Simulation summary

crystal; space group; case; method; remark; result
Ba2Au6AgZn; C2/m; (010)-oriented surface, 6.9 Å thick; MACE-MPA-0 (machine-learned potential); doubtful; E_surf 0.5 J m-2
PtAgCuAl9; P4mm; -; r2SCAN; -; density of states N(E) averaged over approximately E_F ± 0.4 eV 0.284 states/eV per atom